At the PBE+rVV10L level, 4H-SiC ((11$\bar{2}$0) in-plane biaxial strain of +0.8%) shows a direction-averaged hole mass m$_{h}$ (harmonic mean) of 0.689 m0. Experiment gives unstrained SiC (4H, P63mc) a hole mass of 1 m_e (300 K). At the r2SCAN+rVV10 level, monoclinic Sn$_{2}$Pt$_{2}$S$_{7}$Se (space group Cm) (+1.5% uniaxial strain parallel to [100]) shows a direction-averaged hole mass m$_{h}$ (harmonic mean) of 1.143 m0. At the DFT-PBEsol level, Mg4ZnSe5 (space group C2/m) shows a direction-averaged hole mass m$_{h}$ (harmonic mean) of 0.535 m0. At the PBE+D3 level, monoclinic In$_{3}$Ga$_{4}$AlP$_{8}$ (space group Pm) shows a direction-averaged hole mass m$_{h}$ (harmonic mean) of 0.180 m0. According to MS2, a 2D slab of W$_{2}$Mo$_{2}$S$_{5}$Se$_{3}$ (+3.6% in-plane uniaxial strain perpendicular to the shortest lattice vector, other dimensions fixed) has a direction-averaged hole mass m$_{h}$ (harmonic mean) of 1.974 m0. According to DFT-PBE, LiAgH2O2 (space group Pma2) (remark: doubtful) has a direction-averaged hole mass m$_{h}$ (harmonic mean) of 1.477 m0. According to DFT (LDA), hexagonal BN (space group P$\bar{6}$m2) ((0001) in-plane biaxial strain of +1.5%) (remark: doubtful) has a direction-averaged hole mass m$_{h}$ (harmonic mean) of 0.914 m0. According to mBJ, rhombohedral RbHg$_{2}$BO$_{3}$F$_{2}$ (space group R32) (remark: doubtful) has a direction-averaged hole mass m$_{h}$ (harmonic mean) of 2.683 m0.